DFT results

We ran SCAN+rVV10 on a neutral Y vacancy in La₃Y₂Sn₃ (space group P6₃/mcm, no. 193) (32-atom supercell, referenced to the pure elements) (remark: doubtful: it includes the strain energy of another functional's geometry) and found that its defect formation energy is 2.0 eV.
When Cs3PoSe (space group P-6) is calculated with r2SCAN, the calculated widest gap near the Fermi level is 1.401 eV and the calculated gap between filled and empty levels is 1.401 eV.
When a neutral Se vacancy (site 1 of 4) in Ta₂NbMoSe₈ (space group P-6m2, no. 187) (36-atom supercell) is calculated with HSE06, the density of states within about 0.4 eV of the Fermi level is 0.491 states/eV per atom.
When Sc₃RuCo₂Sn₃ (space group P-62m, no. 189) is calculated with PBEsol (remark: without LO-TO splitting), the top optical phonon is 270 cm⁻¹.
We ran rev-vdW-DF2 on PbSnSe₂(100) (space group P4/nmm, no. 129) (film 6.5 angstroms in thickness) and found that its electron affinity is 4.1 eV.
When HfTi2Pt2NiAl3 (space group Amm2) is calculated with r2SCAN, the volume is 16 Å³ per atom.
When Hf₃Cu₄Si₂(10-10) (space group P-62m, no. 189) (film 5.4 angstroms in thickness) is calculated with r2SCAN+SOC, the work function is 3.6 eV.
We ran MACE-MPA-0 (machine-learned potential) on Ga substituting for Al (site 1 of 2) in YNi₂Al₃ (space group P6/mmm, no. 191) (substituted fraction x = 1/18) and found that its substitution energy is 0.2 eV.
We ran r2SCAN+D3(BJ) on In₈P₅As₃ (space group P3m1, no. 156) and found that its calculated widest gap near the Fermi level is 0.630 eV and its calculated gap between filled and empty levels is 0.630 eV.
When Al₅InGa₂P₂As₆ (space group Cm, no. 8) is calculated with HSE06 (remark: doubtful: it includes the strain energy of another functional's geometry), the energy of mixing from In3GaPAs3 and Al3GaPAs3 in the P3m1 structure is 1.272 meV/atom.
When the (11-20) surface of HfZr2S6 (space group P-3m1) (7.0 Å film) is calculated with PBEsol, the ionization potential is 5.6 eV.
We ran PBEsol on Hf₄RhCu(101) (space group P4/mmm, no. 123) (film 12.2 angstroms in thickness) and found that its work function is 3.3 eV.
When Pt substituting for Pd (site 3 of 3) in HfPd3Te7Se (space group P3m1) (1 in 9) is calculated with PBEsol (remark: doubtful: it includes the strain energy of another functional's geometry), the substitution energy is -0.1 eV.
We ran PBEsol on MgMnSn (space group P4/nmm, no. 129) and found that its density of states within about 0.4 eV of the Fermi level is 0.643 states/eV per atom, its spin polarisation near the Fermi level is -23.23 % and its largest spin moment on one atom is 2.467 μB.
We ran PBEsol+DMFT on Sm₂Fe₂O₃Se₂(100) (space group I4/mmm, no. 139) (film 3.9 angstroms in thickness) and found that its largest lasting moment of a d shell in the paramagnet is 3.771 μB and its largest instantaneous moment of a d shell is 3.809 μB.
We ran HSE06 on Ru substituting for Cu (site 1 of 3) in Cu₂C₃S₃ (space group P-1, no. 2) (substituted fraction x = 1/8) and found that its spin polarisation near the Fermi level is 60.56 %, its net spin moment of the cell is 0.991 μB and its largest spin moment on one atom is 1.211 μB.
We ran optB88-vdW on Zr₃AlS (space group Cmcm, no. 63) and found that its density of states within about 0.4 eV of the Fermi level is 0.699 states/eV per atom.
When V₅Tl (space group Cmmm, no. 65) is calculated with r2SCAN, the lattice constant a is 4.468 Å, the lattice constant b is 12.46 Å, the lattice constant c is 3.158 Å, the density is 8.672 g/cm³, the mean distance to the nearest neighbour is 2.511 Å and the mean distance from V to its 2 nearest neighbours is 2.466 Å.
When W substituting for Hf in HfO2 (space group P42/nmc) (1 in 16) is calculated with HSE06, the lattice constant a is 3.571 Å, the lattice constant c is 5.157 Å, the mean distance from the doped site to its 4 nearest neighbours is 2.024 Å and the change in volume per atom is -0.822 %.
We ran SOGGA11 on a neutral Rh vacancy in MgRh₂PtB (space group P4/mmm, no. 123) (30-atom supercell) and found that its density of states within about 0.4 eV of the Fermi level is 0.629 states/eV per atom.
When Cs₄IrS₂O₂ (space group P-1, no. 2) is calculated with PBEsol, the density of states within about 0.4 eV of the Fermi level is 0.529 states/eV per atom, the spin polarisation near the Fermi level is 40.60 % and the largest spin moment on one atom is 0.411 μB.
When TiWO5 (space group Cm) is calculated with r2SCAN, the calculated smallest direct gap is 2.274 eV.
We ran mBEEF on Ag₆Al(001) (space group C2/m, no. 12) (film 18.8 angstroms in thickness) and found that its work function is 4.1 eV.
We ran rev-vdW-DF2 on RhCu₂Al₃(101) (space group P4/mmm, no. 123) (film 11.4 angstroms in thickness) and found that its density of states within about 0.2 eV of the Fermi level is 0.325 states/eV per atom.
We ran HSE06+D3(BJ) on an atomically thin sheet of TaNiTe₂ (space group Pmna, no. 53) (layer count 1) (remark: doubtful: it includes the strain energy of another functional's geometry) and found that its energy of formation is -0.3 eV per atom.
When a neutral Se interstitial in NaCr5Se8 (space group C2/m) (28-atom cell) is calculated with HSE06, the calculated widest gap near the Fermi level is 0.503 eV, the calculated gap between filled and empty levels is 0.503 eV, the net spin moment of the cell is 30 μB and the largest spin moment on one atom is 3.227 μB.
We ran rMS-RPBEl on an atomically thin sheet of FeNiSe₄ (space group C2/m, no. 12) (layer count 1) and found that its net moment is 0.3 μB per atom.
We ran r2SCAN on ZrNH (space group P4/nmm) and found that its lattice constant a is 3.726 Å, its lattice constant c is 5.047 Å, its density is 5.037 g/cm³, its mean distance to the nearest neighbour is 2.212 Å and its mean distance from Zr to its 8 nearest neighbours is 2.260 Å.
When the (110) surface of UAs (space group Pm-3m) (14.6 Å film) is calculated with MS1, the work function is 3.5 eV.
When Hf₃ZrP₃O (space group Imma, no. 74) is calculated with r2SCAN, the density of states within about 0.4 eV of the Fermi level is 0.491 states/eV per atom.
We ran HSE06 on SrPd₂As₄ (space group I4/mmm, no. 139) and found that its volume is 23 Å³ per atom.
When P substituting for Sb in Y₃Cu₃Sb₄ (space group I-43d, no. 220) (substituted fraction x = 1/16) is calculated with r2SCAN+SOC (remark: doubtful: it includes the strain energy of another functional's geometry), the substitution energy is 0.0 eV.